Calculated properties

DFT (r2SCAN) predicts that Cr$_2$VTe$_4$ (C2/m) has a ρ of 6.30 g cm⁻³, a formation energy with respect to competing phases of 2 meV per atom, a cohesive energy E$_c$ of 3.47 eV per atom and a density of states at the Fermi level of 0.33 per eV per atom.

DFT (r2SCAN) gives HfCo$_3$Si$_2$ (Pmmn) a ρ of 9.06 g cm⁻³, a formation energy with respect to competing phases of 35 meV per atom, a cohesive energy E$_c$ of 5.55 eV per atom and a density of states at the Fermi level of 0.47 per eV per atom.

DFT (r2SCAN) gives LaMgNi$_2$Pb$_2$ (P-3m1) a ρ of 8.94 g cm⁻³, a formation energy with respect to competing phases of 99 meV per atom, a cohesive energy E$_c$ of 3.74 eV per atom and a density of states at the Fermi level of 0.51 per eV per atom.

DFT (r2SCAN) gives ThHfZr2C4 (R3m) a ρ of 9.30 g cm⁻³, a formation energy with respect to competing phases of 109 meV per atom, a cohesive energy E$_c$ of 7.53 eV per atom and a density of states at the Fermi level of 0.18 per eV per atom.

DFT (r2SCAN) gives ordered Mg$_{0.5}$Cd$_{0.5}$Se (P-4m2) a ρ of 4.44 g cm⁻³, a formation energy with respect to competing phases of 5 meV per atom and a cohesive energy E$_c$ of 3.07 eV per atom.

r²SCAN+rVV10 gives double perovskite La$_2$MgTiO$_6$ a ρ of 6.12 g cm⁻³, a formation energy with respect to competing phases of -50 meV per atom and a cohesive energy E$_c$ of 6.86 eV per atom.

DFT (r2SCAN) predicts that ErAl2Si2 (P-3m1) has a ρ of 4.70 g cm⁻³, a formation energy with respect to competing phases of 5 meV per atom and a density of states at the Fermi level of 0.29 per eV per atom.

DFT (r2SCAN) gives NaLaTi2O6 (R3) a ρ of 5.08 g cm⁻³, a formation energy with respect to competing phases of 23 meV per atom and a cohesive energy E$_c$ of 6.46 eV per atom.

r²SCANh gives Ag$_{16}$Ga$_7$Al$_8$SbS$_{32}$ (P1) (spin-unpolarized) a ρ of 4.30 g cm⁻³.

vdW-DF-cx predicts that ZrMoO$_4$ (C2/m) has a ρ of 6.10 g cm⁻³ and a formation energy with respect to competing phases of 130 meV per atom.

DFT (r2SCAN) predicts that Lu$_5$Pd$_2$Bi (I4/mcm) has a ρ of 11.08 g cm⁻³, a formation energy with respect to competing phases of -4 meV per atom, a cohesive energy E$_c$ of 4.74 eV per atom and a density of states at the Fermi level of 0.52 per eV per atom.

In the lab, ZnTiO3 (R-3) shows a density of 5.16 g/cm³. DFT (r2SCAN) predicts that LiNbO3-type ZnTiO3 (R3c) has a ρ of 5.22 g cm⁻³, a formation energy with respect to competing phases of 35 meV per atom and a cohesive energy E$_c$ of 5.55 eV per atom.

r²SCAN+U predicts that Sr$_3$HgV$_{12}$O$_{32}$ (C2/m) has a ρ of 3.96 g cm⁻³ and a formation energy with respect to competing phases of 19 meV per atom.

DFT (r2SCAN) gives ordered Zr$_{0.5}$Ti$_{0.5}$Si (Pmn2$_1$) a ρ of 5.00 g cm⁻³, a formation energy with respect to competing phases of 20 meV per atom, a cohesive energy E$_c$ of 5.79 eV per atom and a density of states at the Fermi level of 0.24 per eV per atom.

DFT (r2SCAN) gives LuSnF$_7$ (P2$_1$/c) a ρ of 5.60 g cm⁻³, a formation energy with respect to competing phases of -67 meV per atom and a cohesive energy E$_c$ of 5.00 eV per atom.

DFT (r2SCAN) predicts that ScMg$_{11}$Hg (C2/m) has a ρ of 2.91 g cm⁻³, a formation energy with respect to competing phases of 75 meV per atom, a cohesive energy E$_c$ of 1.81 eV per atom and a density of states at the Fermi level of 0.39 per eV per atom.